Computed values

According to DFT-HSE06, RbLaVS4 (space group P-1) has a size of the largest magnetic moment inside any vanadium atomic sphere of 0.88 Bohr magnetons.
According to DFT-r2SCAN, WRh4Pt4 (space group I4/mmm) has a L* of 88, a CIELAB a* of -1, a CIELAB yellow-blue coordinate b* of 1 and a metric chroma C*_ab of 1.
At the r²SCAN+rVV10 level, C15H13N3O2S (space group P-1, No. 2) shows a sulfur electric field gradient (V_zz) of 2.05 ×10²¹ V/m², an EFG asymmetry parameter η at the S site of 0.80, a magnitude of the S quadrupole coupling constant of 3.44 MHz and a highest nuclear quadrupole resonance frequency of sulfur of 1.90 MHz.
According to DFT-r2SCAN, Ba3Mg4Ge4 (space group Immm, No. 71) has a partial DOS of Ba 5d states at E_F per eV and Ba atom of 0.11, a partial DOS of Ge 4s states at E_F per eV and Ge atom of 0.008 and a partial DOS of Ge 4p states at E_F per eV and Ge atom of 0.075.
At the DFT-r2SCAN level, CuAuSb4 (space group P2_1/c, No. 14) shows a ⟨q_Bader⟩(Cu) of -0.10 e, a ⟨q_Bader⟩(Au) of -0.69 e and a ⟨q_Bader⟩(Sb) of 0.20 e.
According to r²SCAN+rVV10 shifted to the HSE06 gap, SiH4Se (space group Amm2, No. 38) has a refractive index along the a axis at 589 nm of 2.03, a refractive index at 589 nm for light polarized along b of 1.70 and a RI at 589 nm (along c) of 1.81.
At the DFT-r2SCAN level, MgZr2Cu2 (space group P42/mnm) shows a site-resolved magnetic moment (Cu) of 0.05 Bohr magnetons.
According to r²SCAN+U, BaGdCo2O5 (space group P4/mmm) has a density of states at the Fermi level of 0.10 per eV per atom.
At the DFT-r2SCAN level, BaMg6Ag4 (space group P-6m2, No. 187) shows a C11 of 60.5 GPa, a C12 of 41.4 GPa, a C13 of 41.0 GPa, a C33 of 58.3 GPa and a C44 of 17.4 GPa.
At the DFT-r2SCAN level, Hf3MnIr2 (space group P4/mmm, No. 123) shows a partial DOS of Hf 5d states at E_F per eV and Hf atom of 0.29, a partial DOS of Mn 3d states at E_F per eV and Mn atom of 0.17 and a partial DOS of Ir 5d states at E_F per eV and Ir atom of 0.45.
According to DFT-HSE06, NiRu3Sb12 (space group R-3, No. 148) has a calculated E_gap of 0.00 eV.
According to r²SCAN + SOC, Fe3Co3Ni2 (space group Immm) has a μ_orb of Ni (spins ∥ b) of 0.042 Bohr magnetons and a m_L(Ni) with spins along the c direction of 0.041 Bohr magnetons.
At the r²SCAN + SOC level, Ti3CoPd2 (space group P4/mmm, No. 123) shows a magnetocrystalline anisotropy K of -0.11 MJ/m³, a magnetocrystalline energy of -0.030 meV per magnetic atom and a spin magnetisation of 0.26 T.
According to DFT-r2SCAN, Y2Rh5Zn2Ga (space group P4/mbm) has a gallium electric field gradient (V_zz) of -1.01 ×10²¹ V/m², an EFG asymmetry parameter η at the Ga site of 0.00, a magnitude of the Ga quadrupole coupling constant of 4.17 MHz and a highest nuclear quadrupole resonance frequency of gallium of 2.09 MHz.
According to DFT-r2SCAN, Mn2Pt4Zn3 (space group C2/m, No. 12) has a partial DOS of Mn 3d states at E_F per eV and Mn atom of 0.22, a partial DOS of Pt 5d states at E_F per eV and Pt atom of 0.18 and a partial DOS of Zn 3d states at E_F per eV and Zn atom of 0.009.
At the DFT-r2SCAN level, Sc5Pd4In (space group P4/mmm, No. 123) shows a compression modulus of 107 GPa.
At the DFT-r2SCAN level, Ni2Rh2Ir5 (space group C2/m, No. 12) shows a partial DOS of Ni 3d states at E_F per eV and Ni atom of 1.03, a partial DOS of Rh 4d states at E_F per eV and Rh atom of 0.99 and a partial DOS of Ir 5d states at E_F per eV and Ir atom of 0.99.
According to r²SCAN+rVV10, KPuTeSe (space group R3m, No. 160) has a volume magnetization μ_0M of 0.44 T.
According to DFT-r2SCAN, Y2Rh3Pt (space group R-3m) has a ΔE_f of -0.89 eV per atom.
At the DFT-r2SCAN level, Rb4PaO5 (space group I4, No. 79) shows a T_Curie of 26 K, a mean-field critical temperature of 168 K, a Curie-Weiss temperature θ_CW of 167 K and a magnon energy bandwidth of 682 meV.
At the DFT-r2SCAN level, Y3SeO7 (space group C222_1, No. 20) shows an average atomic basin volume of yttrium from Bader analysis of 12.5 Å3, an average atomic basin volume of selenium from Bader analysis of 8.5 Å3 and an average atomic basin volume of oxygen from Bader analysis of 13.8 Å3.
At the DFT-r2SCAN level, LiCuHfSeS2 (space group Cmcm, No. 63) shows a VB1–VB2 splitting of 0.25 eV.
At the r²SCAN+U+rVV10 level, TlFe2Cl6 (space group C2, No. 5) shows a density of 3.28 g cm⁻³.
At the DFT-r2SCAN level, Ag5Al7 (space group Amm2) shows a density of states at the Fermi level of 0.29 per eV per atom.